NO/Cu(111), surface cell area 0.9 nm² | optB88-vdW//rev-vdW-DF2 | average adsorption energy per adsorbate at a coverage of 14.4 nm⁻² (negative if bound) -1.08 eV | average adsorption energy per adsorbate at a coverage of 17.7 nm⁻² (negative if bound) -0.92 eV
Si(100)-(2×1):Cl with one Cl on each dimer atom, etch step (*Ge)2(*SiCl)SiCl + Cl(g) → (*Ge)2SiCl2 + *SiCl• (Cl• breaking the Si-Si dimer bond; Ge in place of two of the site's Si neighbours), 1.18 nm² surface cell | RPBE//r2SCAN+rVV10 (remark: r2SCAN+rVV10 missed its lab check on barriers; a structure isn't fully relaxed; its electronic state is in doubt; other bonds change too; semilocal DFT tends to lower or remove radicals' barriers; the etchant has already bound at the start; the path was followed in a higher electronic state; the saddle may be that of another motion) | forward barrier measured from an intermediate 0.18 eV | maximum energy climb along the reaction path, from any state to a later one 0.22 eV
vapor-phase abstraction reaction of Si2H6 with hydrogen atoms producing SiH3SiH2 and H2 | ωB97X-D3(BJ) | Δ_rS(298 K, 1 bar) 33.6 J/(mol K) | ΔZPE of reaction 1.6 kJ/mol
Al3Zr in #139, substitutional Co on the Al site (CoAl), 4d Wyckoff site of Al, ZrAl3 structure type, Pearson symbol tI16 | DFT-PBEsol (remark: not checked against measurements; it's magnetic in only some functionals) | E_f − E_f,min for Co sites, Al-rich limit bounded by zero native defect formation energy 1.32 eV | E_f − E_f,min for Co sites, Zr-rich limit bounded by zero native defect formation energy 0.29 eV | formation energy relative to the most stable Co site, at the midpoint of the chemical potential range 0.29 eV
substitutional Sb on Si sites at the WSi2(110)/TaN(0001) interface (tetragonal WSi2, Ta-terminated WC-type TaN), solute at the most compressed of the Si sites, 0.71 nm² of interface per solute, matching 4:9 surface unit cells, rotated 0.2°, TaN at 3.1% and 2.3% strain | DFT-r2SCAN (remark: not checked against measurements; an idealized interface, with no sites tried inside the TaN) | E_seg relative to a substitutional site in bulk WSi2 (negative if bound) 0.17 eV
S-for-Ni substitution at the coincidence-type interphase boundary between (110)-oriented NiAl and (0001)-oriented Ru, substituting on the most open Ni site, one solute atom per 0.93 nm², matched at 8:15 surface cells, rotated by 30°, Ru strained by -0.2% and -2.2% | DFT-r2SCAN (remark: not checked against measurements; an idealized interface, with no sites tried inside the Ru) | E_seg relative to a substitutional site in bulk NiAl (negative if bound) -1.89 eV
a-SiO2 with a surface OH coverage of 4.1 per nm², reaction O-[C4H12NSi]* + HfCp2Cl2 → O-Hf(C5H5)2Cl* + [C4H12NSi]Cl (HfCp2Cl2 = dichlorobis(cyclopentadienyl)hafnium) at a full inhibitor layer of bis(dimethylamino)dimethylsilane (bound by SiMe2(NMe2)2 + H* → SiC4H12N* + C2H7N; 2.1 per nm²), at a gas pressure of 10 Pa, in a 1.45 nm² simulation cell | transition-state theory on ωB97M-V//r2SCAN+rVV10 (remark: not checked against measurements; a higher saddle may lie on the way; one patch of a glass that a learned potential made; the slab has a lower form; with estimated vibrations) | base-10 logarithm of the unimolecular rate constant from the adsorbed state in s⁻¹ at 250 °C -18.1
Ge(100)-(2×1), with one OH and one H on each dimer, and every OH on the same side of the row, surface Ge atom (bonded to O and 3 Ge; 1.7 Å below the surface's top heavy atom; one of 4 alike) | r2SCAN ΔSCF on r2SCAN+rVV10 geometries (remark: a 3p hole stands in for the 3d one) | Ge 3d5/2 core-electron binding energy (CEBE) relative to vacuum after calibration to a single measured line 34.35 eV | germanium 3d5/2 core-electron binding energy shift (ΔCEBE) from the same level in the substrate 0.51 eV | Ge 3d5/2 CLS in the initial-state approximation, relative to the substrate peak 0.25 eV | Ge 3d5/2 final-state shift vs. the substrate line 0.26 eV